Crystal	Space group	System	Theory	Remark	Calculated band gap [eV]
cubic antiperovskite Ba3SnO	-	-	r2SCAN+rVV10	-	0.00
BiAsSe3	#62	-	HSE06	-	0.91
Na8Tl7PbNi8F48	#149	-	HSE06	-	1.54
double perovskite Ba2ScNbO6	#225	-	HSE06	-	4.24
SrLaPt	#62	-	r2SCAN+rVV10	-	0.00
LaBr2F	#62	-	HSE06	-	4.86
Ir2ZrSi	Pnma	-	r²SCAN	-	0.00
ZrBi	#63	-	r2SCAN+rVV10	-	0.00
Si2Se	#63	start: HSE06	GW (G₀W₀@HSE06)	-	1.04
Hg4SeS3	#215	-	HSE06	-	0.22
monosodium cyanamide	#57	-	HSE06	-	5.56
BaMg24Zn7S32	P-43m	-	r2SCANh	-	4.05
Dy2TeS2	#71	-	DD-RSH-CAM	4f levels left out	2.89
Cd4Te2SeS	#121	-	DD-RSH-CAM with spin-orbit coupling	-	1.53
PbMg8Cd3S12	#1	-	r2SCANh	-	2.79
Tb4Ru3Cu	#123	-	r²SCAN	4f levels left out	0.00
In3GaAl8P12	P1	-	r²SCAN	-	1.96
Co2SbO6	#162	-	HSE06	-	0.00
CsDy5S8	#12	-	HSE06	4f levels left out	2.99
Y3ScO6	#206	-	HSE06	-	5.38
double perovskite Sr2ErMoO6	-	-	HSE06	4f levels left out	1.20
LuHf7O16	Fm-3m	-	r2SCAN0	-	0.00
Zn4Se3S	#215	-	r2SCAN+rVV10	-	2.00
CsCu2TaSe4	#40	-	HSE06	-	2.71
Ba2CaBi2	#36	-	HSE06 with spin-orbit coupling	-	0.95
sigma-Ta11Pt4	-	-	r²SCAN	-	0.00
cubic Pb2MgTeO6	-	-	HSE06	-	4.14
YBiTe3	R3m	-	HSE06	-	1.32
ZrFeCo	#74	-	r²SCAN	-	0.00
Sr3PrMg8(PO4)8	#1	-	PBEsol	4f levels left out	0.00
TiBe16Si15As32	#82	-	HSEsol	-	1.52
CaAl2Si2-type BaMg2As2	P-3m1	-	G0W0 with spin-orbit coupling	-	1.98